{"compound": "wurtzite GaN", "space_group": "P63mc", "system": "vacancy of Ga, charge -1, spin 1, about Cs symmetry, nucleus: Ga with 4 N at 1.87 to 2.01 Å, 4.68 Å from the atom with the most spin", "method": "DFT-HSE06", "quadrupole coupling eQVzz/h of ⁶⁹Ga [MHz]": -27.6, "field-gradient asymmetry η": 0.43, "net spin on the atom (in its Voronoi cell) [electrons]": 0.001, "net s spin on the atom (in its PAW sphere) [electrons]": -0.001, "net d spin on the atom (in its PAW sphere) [electrons]": 0.001}